r²SCAN run on ZnBa(1 1 0) (Pm3̄m, no. 221), slab thickness = 22.6 Å finished: work function = 2.47 eV
HSE06 run on Zn8S3Se2Te3 (Pm) finished: calculated widest gap near the Fermi level = 1.876 eV, calculated gap between filled and empty levels = 1.876 eV
GGA-PBEsol run on Cr₄Nb₄CN₃ (Amm2, no. 38), neutral oxygen interstitial defect (Oᵢ), relative to the pure elements, supercell of 24 atoms finished: formation energy = 2.07 eV
LDA run on PtHgCl₆ (C2/m, no. 12), free-standing 2D crystal, 2-layer slab finished: ionization potential = 6.72 eV
HSE06 run on Zn₄CdO₅ (Imm2, no. 44), arsenic substitutional on oxygen (As_{O}) (next to 2 Cd and 2 Zn), 1-in-15 replacement (remark: doubtful: two programs disagree under PBEsol) finished: net spin moment of the cell = 1 μB, largest spin moment on one atom = 0.344 μB
r²SCAN run on MnSn4Te5 (I4), neutral Te vacancy (next to 2 Mn and 4 Sn), 30-atom cell (remark: not the ground state; doubtful: the moment doesn't fit the electron count, so bands are partly filled on this k-mesh) finished: net spin moment of the cell = 13.67 μB, largest spin moment on one atom = 4.373 μB
r²SCAN run on KCNSe (Pbcm, no. 57) finished: volume = 22.6 Å³ per atom
GGA-PBEsol run on MgAgSn (F-43m) finished: volume = 22.3 Å³ per atom
GGA-PBEsol run on Mo₂V₇ (C2/m, no. 12) finished: density of states within about 0.2 eV of the Fermi level = 1.337 states/eV per atom, shear modulus (Hill average) = 44.71 GPa, Young's modulus (Hill average) = 125.4 GPa, Poisson's ratio (Hill average) = 0.402, longitudinal speed of sound in a polycrystal = 6.022 km/s, transverse speed of sound in a polycrystal = 2.437 km/s
GGA-PBEsol run on MnCs₃I₅ (I4/mcm, no. 140), radium substitutional on cesium (Ra_{Cs}) (10-fold site), 1-in-12 replacement finished: net spin moment of the cell = 19 μB, largest spin moment on one atom = 4.199 μB
r²SCAN run on Ru₅Hf₄Y (P4/mmm, no. 123) finished: formation energy = -0.77 eV per atom
GGA-PBEsol run on Sc2AsS (R-3m), (11-20) surface, 7.5 Å film finished: density of states within about 0.2 eV of the Fermi level = 0.538 states/eV per atom
r²SCAN run on Pt₂MnSe₆, free-standing 2D crystal finished: electron affinity = 4.88 eV
r²SCAN-L run on AlGa₂NAs₂ (P3m1, no. 156) (remark: doubtful: it includes the strain energy of another functional's geometry) finished: formation energy = -0.27 eV per atom
SevenNet-l3i5 (machine-learned potential) run on NiRu₄Y₅(1 1 0) (P4/mmm, no. 123), slab thickness = 4.8 Å finished: surface energy = 0.95 J/m²
WC run on Be17Ta2 (R-3m), neutral Be vacancy (10-fold site), 38-atom cell finished: density of states within about 0.4 eV of the Fermi level = 0.194 states/eV per atom
PET-OMAD-S (machine-learned potential) run on Al₄RhRu₃(1 0 0) (I4/mmm, no. 139), slab thickness = 4.2 Å finished: surface energy = 2.42 J/m²
GGA-PBEsol run on TiCsSeS₂(1 1 0) (P1̄, no. 2), slab thickness = 13.7 Å finished: surface energy = 0.64 J/m²
r²SCAN run on Cu4Ga3AlSe8 (P1), neutral Se vacancy (site 7 of 8), 32-atom cell finished: calculated widest gap near the Fermi level = 1.085 eV, calculated gap between filled and empty levels = 1.085 eV
GGA-PBEsol run on TiIrSi (P31m), Mn substituting for Ti, 1 in 9 finished: density of states within about 0.4 eV of the Fermi level = 0.664 states/eV per atom, spin polarisation near the Fermi level = -4.87 %, net spin moment of the cell = 2.59 μB, largest spin moment on one atom = 3.056 μB
HSE06 run on Au₆PdBa₂Si(112̄0) (R3̄m, no. 166), slab thickness = 9.9 Å (remark: doubtful: it includes the strain energy of another functional's geometry) finished: surface energy = 0.59 J/m²
r²SCAN+D3(BJ)-ATM run on USrO₄(112̄0) (R3̄m, no. 166), slab thickness = 3.9 Å finished: electron affinity = 2.68 eV
r²SCAN run on Ta3Ni4 (I4/mmm), (100) surface, 4.7 Å film finished: mean distance to the nearest neighbour = 2.491 Å, distance between the film's outermost nuclei = 2.940 Å, shortest distance between two atoms = 2.456 Å
r²SCAN+rVV10 run on Ga₄CuAg(1 0 1) (P4/mmm, no. 123), slab thickness = 13.7 Å finished: density of states within about 0.2 eV of the Fermi level = 0.333 states/eV per atom
GGA-PBEsol run on AuRbCsCl(112̄0) (R3m, no. 160), slab thickness = 14.4 Å finished: surface energy = 0.19 J/m²
PBEsol+DMFT run on NbC₂ (P6₃/mmc, no. 194) finished: largest lasting moment of a d shell in the paramagnet = 0.066 μB, largest instantaneous moment of a d shell = 1.692 μB, mass enhancement of the quasiparticles = 1.089
GGA-PBEsol run on Ti₆C₃N₂ (C2/m, no. 12) finished: lowest optical phonon at the zone centre (negative if imaginary) = 265.1 cm⁻¹
vdW-DF-cx run on AgNa₂PO₄ (I4̄2m, no. 121), neutral phosphorus vacancy defect (v_{P}), relative to the pure elements, supercell of 32 atoms (remark: doubtful: it includes the strain energy of another functional's geometry) finished: formation energy = 11.13 eV
r²SCAN+D4 run on MgSrC₄ (C2/m, no. 12) finished: mean electron effective mass = 0.47 electron masses
PET-OMAD-S (machine-learned potential) run on SnGaZr₄C₂(112̄0) (P6̄m2, no. 187), slab thickness = 5.0 Å finished: surface energy = 2.10 J/m²
vdW-DF-cx run on Al₂Ni₂Sc(1 0 0) (P4/nmm, no. 129), slab thickness = 7.6 Å finished: density of states within about 0.2 eV of the Fermi level = 0.577 states/eV per atom
optPBE-vdW run on Ge₇C (Imm2, no. 44), neutral copper interstitial defect (Cuᵢ), supercell of 32 atoms finished: calculated gap between filled and empty levels = 0.000 eV